DFT results

InGaZnO4 (amorphous, low density, 5.53 g/cm³), Zn atom (bonded to 5 O; 3.21 Å from the defect) at an O vacancy holding two H (charge 0; as two H on metals; the missing O was bonded to 2 In and 1 Zn; nearest metals In at 2.0 Å, Zn at 2.1 Å, In at 2.1 Å, Zn at 3.6 Å and Zn at 3.6 Å) / r²SCAN (remark: such values missed their lab check; a learned potential made the glass) / quadrupole coupling C_Q of ⁶⁷Zn -16.4 MHz / field-gradient asymmetry η 0.50
amorphous oxide of In and Zn in the atomic ratio 5:1, Zn atom (bonded to 5 O; 2.40 Å from the defect) at an O vacancy holding two H (charge +2; as one H on metal and a hydroxyl; the missing O was bonded to 4 In and 1 Zn; nearest metals Zn at 2.0 Å, In at 2.3 Å, In at 2.6 Å, In at 2.7 Å and In at 2.8 Å) / LAK on r²SCAN geometries (remark: such values missed their lab check; a learned potential made the glass) / quadrupole coupling C_Q of ⁶⁷Zn 22.8 MHz
amorphous oxide of In and Zn in the atomic ratio 1:5, Zn atom (bonded to 3 O; to 4 O without the defect; 1.85 Å from the defect) at an O vacancy (charge 0; the missing O was bonded to 4 Zn; nearest metals Zn at 1.5 Å, Zn at 1.8 Å, Zn at 2.0 Å, Zn at 2.4 Å and Zn at 3.2 Å) / LAK on r²SCAN geometries (remark: such values missed their lab check; a learned potential made the glass) / quadrupole coupling C_Q of ⁶⁷Zn 17.9 MHz
amorphous indium gallium zinc oxide with an atomic ratio of In:Ga:Zn = 4:2:3, Zn atom (bonded to 4 O and 1 H; to 4 O without the defect; 2.17 Å from the defect) at an O vacancy holding two H (charge 0; as two H on metals; the missing O was bonded to 3 In; nearest metals In at 1.9 Å, In at 2.2 Å, In at 2.3 Å, Zn at 2.9 Å and Zn at 3.2 Å) / r²SCAN (remark: such values missed their lab check; a learned potential made the glass) / quadrupole coupling C_Q of ⁶⁷Zn 23.8 MHz / field-gradient asymmetry η 0.72
amorphous oxide of Ga and Zn in the atomic ratio 2:1, Zn atom (bonded to 4 O; 4.00 Å from the defect) (the higher in coupling of 2 such) at an O vacancy (charge 0; the missing O was bonded to 3 Ga; nearest metals Ga at 1.4 Å, Ga at 1.6 Å, Ga at 2.3 Å, Ga at 3.4 Å and Zn at 3.4 Å) / LAK on r²SCAN geometries (remark: such values missed their lab check; a learned potential made the glass) / quadrupole coupling C_Q of ⁶⁷Zn -12.0 MHz
amorphous In-Ga-Zn oxide (In:Ga:Zn = 2:1:2), Zn atom (bonded to 4 O; 3.74 Å from the defect) at an O vacancy holding one H (charge +1; as H on metal; the missing O was bonded to 1 In, 1 Ga and 1 Zn; nearest metals Ga at 1.6 Å, Zn at 2.0 Å, In at 2.4 Å, Zn at 3.5 Å and Zn at 3.7 Å) / LAK on r²SCAN geometries (remark: such values missed their lab check; a learned potential made the glass) / quadrupole coupling C_Q of ⁶⁷Zn -21.8 MHz
amorphous indium gallium zinc oxide with an atomic ratio of In:Ga:Zn = 1:3:6, Zn atom (bonded to 4 O at 1.93 to 2.11 Å), pristine, quenched model 3 / r²SCAN (remark: such values missed their lab check; a learned potential made the glass) / quadrupole coupling C_Q of ⁶⁷Zn 21.4 MHz / field-gradient asymmetry η 0.35
amorphous indium gallium zinc oxide with an atomic ratio of In:Ga:Zn = 1:1:2, Zn atom (bonded to 3 O; to 4 O without the defect; 1.65 Å from the defect) at an O vacancy (charge 0; the missing O was bonded to 2 In and 2 Zn; nearest metals Zn at 1.7 Å, In at 1.8 Å, In at 2.5 Å, Zn at 2.6 Å and Zn at 3.5 Å) / r²SCAN (remark: such values missed their lab check; a learned potential made the glass) / quadrupole coupling C_Q of ⁶⁷Zn -16.2 MHz / field-gradient asymmetry η 0.26
amorphous oxide of In and Zn in the atomic ratio 1:1, Zn atom (bonded to 4 O; 3.16 Å from the defect) at interstitial H (charge -1; as a hydroxyl; nearest metals Zn at 2.5 Å, Zn at 2.6 Å, Zn at 2.7 Å, In at 2.8 Å and Zn at 3.0 Å) / HSE06 on r²SCAN geometries (remark: such values missed their lab check; a learned potential made the glass; it may ionize in a larger cell; metals trap two of the electrons, and in HSE06 such forms are almost never as stable as charge +1; includes a lasting rearrangement of the glass) / quadrupole coupling C_Q of ⁶⁷Zn 22.8 MHz
amorphous indium gallium zinc oxide with an atomic ratio of In:Ga:Zn = 2:1:3, Zn atom (bonded to 3 O; to 4 O without the defect; 1.61 Å from the defect) at an O vacancy (charge 0; the missing O was bonded to 2 In and 2 Zn; nearest metals Zn at 1.6 Å, In at 1.7 Å, In at 2.4 Å, Zn at 2.4 Å and Zn at 3.7 Å) / LAK on r²SCAN geometries (remark: such values missed their lab check; a learned potential made the glass) / quadrupole coupling C_Q of ⁶⁷Zn -12.3 MHz
amorphous indium gallium zinc oxide with an atomic ratio of In:Ga:Zn = 3:1:1, Zn atom (bonded to 5 O at 1.90 to 2.40 Å), pristine, quenched model 4 / r²SCAN with semicore states (remark: such values missed their lab check; a learned potential made the glass) / quadrupole coupling C_Q of ⁶⁷Zn 18.9 MHz
amorphous In-Zn oxide (In:Zn = 1:2), Zn atom (bonded to 4 O at 1.90 to 2.08 Å), defect-free, quenched sample 2 / HSE06 on r²SCAN geometries (remark: such values missed their lab check; a learned potential made the glass) / quadrupole coupling C_Q of ⁶⁷Zn 24.1 MHz